First-principles data

r2SCAN gives CaIrSn [Pnma] a formation energy from the elements of -0.64 eV/atom.
r²SCAN+rVV10 predicts that MgHgSeS(01-12) surface [P3m1] has a surface energy of 0.56 J/m^2.
a learned potential gives Ag3TeS [P-1] a MLIP-relaxed energy of the most stable alternative polymorph from a structure search relative to the MLIP-relaxed crystal of -29 meV atom⁻¹.
r2SCAN predicts that W2O5 [Cmmm] has a maximum atomic magnetic moment μ_max of 0.19 Bohr magnetons, a μ_0M_s of 0.00 T, a magnitude of the spin polarization at the Fermi level of 0.00 % and an energy change from FM to the most stable non-FM ordering of -15 meV per magnetic atom.
r2SCAN gives Na4Sc3InSi8O24 [P2] a volume of 11.5 Å^3/atom.
r²SCAN+rVV10 predicts that TiPt2Cu(211) surface [P4/mmm] has an electron work function of 4.72 eV.
r2SCAN predicts that Sc5C2Br9 [P-1] has a bulk modulus K of 20 GPa.
r²SCAN+rVV10 gives LiSc3Pt4 [P4/mmm] a magnetic moment per atom of 0.00 μB per atom.